r²SCAN-D4//ωB97X-D3(BJ) predicts that the gas-phase dissociative electron attachment e⁻ + Mo(O)Et → MoO + C2H5⁻ (remark: not checked against measurements) has a thermochemical threshold energy at 0 K of 3.00 eV.
PBE0-D3(BJ)//ωB97X-D3(BJ) predicts that gas-phase negative ion formation via e⁻ + NbO<sub>2</sub> → NbO⁻ + O (remark: not checked against measurements) has a thermochemical threshold energy at 0 K of 5.34 eV.
ωB97M-V//ωB97X-D3(BJ) gives O⁻ formation from gaseous TaO<sub>2</sub>Br by electron-induced ion-pair dissociation, leaving TaOBr⁺ (remark: not checked against measurements) a thermochemical threshold energy at 0 K of 13.30 eV.
B2GP-PLYP-D3(BJ)//ωB97X-D3(BJ) gives InH<sub>2</sub>(PH<sub>3</sub>)⁺ formation from gas-phase InH<sub>3</sub>(PH<sub>3</sub>) (e⁻ + InH<sub>3</sub>(PH<sub>3</sub>) → InH<sub>2</sub>(PH<sub>3</sub>)⁺ + H + 2e⁻) (remark: not checked against measurements) a thermochemical threshold energy at 0 K of 8.78 eV.